Computed values

crystal, space group, theory, remark, result, expt.
HfSi2 on Si(001), -, r2SCAN with HSE06 band edges, this method failed a lab check: a barrier's change on adding atoms, Schottky barrier Φ_n 0.312 eV; Schottky barrier Φ_p 0.807 eV, HfSi2 on Si: Schottky barrier for electrons = 0.55 eV (n-type)
R-3 Y6WO12 (10-11)/P63/mmc BN (0001), -, r2SCAN+rVV10, -, ideal work of separation (W_sep) 0.826 J/m2; shortest distance across the interface 1.49 angstrom; interfacial dipole energy -1.41 eV, -
Zr3Bi/a-Al2O3 interface, -, DFT (r2SCAN), a learned potential made the glass; this method failed a lab check: effective work function on HfO₂, "effective gate work function φ_m,eff 3.60 eV", -
Pnma PbBi2S4 (001)/F-43m CdS (110), -, r2SCAN+rVV10, -, ideal work of separation (W_sep) 0.584 J/m2; shortest distance across the interface 2.57 angstrom; interfacial dipole energy -0.251 eV, -
Pa-3 PdAs2 (111)/Fm-3m Cu (111), -, r2SCAN+rVV10, -, ideal work of separation (W_sep) 2.42 J/m2; shortest distance across the interface 2.33 angstrom; contact potential V_c -0.00813 eV, -
R-3m Ba3P2O8 (0001)/Fm-3m ZrO2 (111), -, r2SCAN+rVV10 with HSE06 band edges, -, band offset VBM(Ba3P2O8) − VBM(ZrO2) 2.38 eV; band offset CBM(Ba3P2O8) − CBM(ZrO2) 4.44 eV, -
Fm-3m Cu(110) on Fm-3m Rb2TeCl6(110), -, r2SCAN+rVV10 with HSE06 band edges, this method failed a lab check: a barrier's change between two metals on one substrate, Schottky barrier Φ_n 0.0784 eV; Schottky barrier Φ_p 3.00 eV, -
monolayer WSe2 in contact with Ti (10-10), -, r2SCAN+rVV10, the sheet didn't stay whole, unrelaxed work of adhesion 2.14 J/m2; work function Φ of the contact 3.97 eV; vacuum-level shift ΔE_vac upon sheet adsorption 0.373 eV, -
Cmcm ScGe2 (021)/Cmcm ZrGe2 (021), -, r2SCAN+rVV10, -, ideal work of separation (W_sep) 2.76 J/m2; shortest distance across the interface 2.55 angstrom; contact potential V_c -0.122 eV, -
Cmcm Pd3Te2 (010)/F-43m BP (110), -, r2SCAN+rVV10, this method failed a lab check: work of separation, ideal work of separation (W_sep) 1.80 J/m2, -
TlInS2, R-3m, DFT (r2SCAN), -, shear elastic modulus 26 GPa; Young's modulus (Y) 66 GPa, -
Pnnm PtGe2 (110)/P21/m TaSe3 (001), -, r2SCAN+rVV10, -, ideal work of separation (W_sep) 0.671 J/m2; shortest distance across the interface 2.51 angstrom; contact potential V_c -1.05 eV, -